First-principles data

Q: What does PET-OMAD-S (machine-learned potential) give for MgLu2C2 (space group P-3m1)?
A: The lowest optical phonon at the zone centre (negative if imaginary) is 135.8 cm⁻¹.

Q: What does GFN1-xTB (tight binding) give for 2H-tungsten diselenide (space group P6$_{3}$/mmc) (uniaxially strained by +3% along [11$\bar{2}$0], zero transverse strain)?
A: The lowest optical phonon at the zone centre (negative if imaginary) is 20.38 cm⁻¹.

Task: estimate the MACE-MPA-0 (machine-learned potential) result for ordered Si$_{0.5}$Sn$_{0.5}$ (space group Pmma) (uniaxially strained by -3% along [010], zero transverse strain).
Answer: lowest optical phonon at the zone centre (negative if imaginary) 65.19 cm⁻¹

Task: estimate the DFT (PBE) result for AlGaAsSb (space group R3m) ((0001) in-plane biaxial strain of -1%).
Answer: lowest optical phonon at the zone centre (negative if imaginary) 55.52 cm⁻¹